DFT-HSE06 run on tetragonal Li2BeSiTe4 (I-4), Co dopant on a Li site (Co_Li) (site 1 of 2), substituted fraction x = 1/8 (remark: doubtful) finished: calculated widest band gap in the vicinity of the Fermi level = 1.188 eV
DFT-HSE06 run on Sn2ZnO3 (Pmn21), neutral O vacancy (next to 2 Sn and 1 Zn), 24-atom cell finished: calculated widest band gap in the vicinity of the Fermi level = 1.300 eV, calculated E_gap (HOMO-LUMO) = 1.300 eV
TASK run on monoclinic AgNCO (P21/m) finished: calculated widest band gap in the vicinity of the Fermi level = 4.236 eV, calculated E_gap (HOMO-LUMO) = 4.236 eV
AM05 run on monoclinic zinc molybdenum oxide (Zn3Mo2O9) (P21/m), As dopant on a Mo site (As_Mo) (site 2 of 2), substituted fraction x = 1/4 finished: calculated widest band gap in the vicinity of the Fermi level = 2.940 eV, calculated E_gap (HOMO-LUMO) = 0.000 eV
DFT-HSE06 run on monoclinic Mg7CdGe4O16 (P2/m), long dopant–dopant distance finished: calculated widest band gap in the vicinity of the Fermi level = 4.075 eV, calculated E_gap (HOMO-LUMO) = 4.075 eV, pair binding energy (negative = bound) = 0.052 eV
DFT-PBEsol run on rhombohedral cadmium carbodiimide (R-3m), Ga dopant on a Cd site (Ga_Cd), 6.25% Ga doping finished: calculated widest band gap in the vicinity of the Fermi level = 1.951 eV, calculated E_gap (HOMO-LUMO) = 0.000 eV
DFT-HSE06 run on monoclinic GdH2O2Cl (P21/m), La dopant on a Gd site (La_Gd), substituted fraction x = 1/4 finished: calculated widest band gap in the vicinity of the Fermi level = 6.210 eV, calculated E_gap (HOMO-LUMO) = 6.210 eV, total spin magnetic moment of the cell = 21 μ_B, highest spin magnetic moment among all atomic sites = 6.950 μ_B
DD-RSH-CAM run on triclinic indium gallium tin oxide (In2Ga2SnO8) (P-1) finished: calculated widest band gap in the vicinity of the Fermi level = 4.615 eV, calculated E_gap (HOMO-LUMO) = 4.615 eV